Calculated properties

We ran HSEsol on a (100)-oriented surface of HfGe2BiO8 in I-4m2 (film thickness 3.4 Å) (remark: doubtful: it includes the strain energy of another functional's geometry) and found that its specific surface energy is 0.89 J m⁻².
We ran PET-OMat-S (machine-learned potential) on Ti3Se4STe in Cm (remark: doubtful: it includes the strain energy of another functional's geometry) and found that its Ti3S5Te–Ti3Se5Te mixing energy (P31m endmembers as reference) is -2.046 meV atom⁻¹.
When the (100) surface of MnPt7Si2 in I4/mmm (7.9 Å film) is calculated with LDA (remark: not the ground state), the calculated band gap is 0.00 eV.
We ran HSE06 on neutral V_Te in W3MoS6Te2 in P-6m2 (36-atom supercell, elemental reference states) (remark: doubtful: it includes the strain energy of another functional's geometry) and found that its energy of formation is 1.09 eV.
When Cd substituting for Zn (6-fold site) in ZrNiZn3 in P-1 (1 in 18) is calculated with BEEF-vdW (remark: doubtful: it includes the strain energy of another functional's geometry), the ΔE_sub is 0.48 eV.
When YAlSi in P31m is calculated with r2SCAN-L, the density of states within about 0.4 eV of the Fermi energy is 0.411 states/eV per atom.
When a sheet of SnGeTe2 in R3m (1 layer) is calculated with TASK (remark: doubtful), the electron affinity (EA) is 3.79 eV.
We ran PBEsol on a (001)-oriented surface of CdZrF6 (cadmium hexafluorozirconate) in Fm-3m (film thickness 16.9 Å) and found that its ionization potential (IP) is 9.76 eV.
When a (100)-oriented surface of YZrAs in P4/nmm (film thickness 8.1 Å) is calculated with vdW-DF-cx (remark: doubtful: it includes the strain energy of another functional's geometry), the specific surface energy is 1.69 J m⁻².
When Si_Ga in Pt2AgGa in P4/mmm (1 out of 8) is calculated with BLYP, the density of states within about 0.4 eV of the Fermi energy is 0.257 states/eV per atom.
We ran HSE06 on BaCaSrFeO6 in I-4 and found that its largest local magnetic moment (spin contribution) is 2.658 μ_B.
When a neutral Mg-on-Zn antisite (site 1 of 3) in MgZn7S8 in P3m1 (32-atom cell) is calculated with HSE06, the calculated largest energy gap near the Fermi level is 3.628 eV and the calculated occupied-unoccupied gap is 3.628 eV.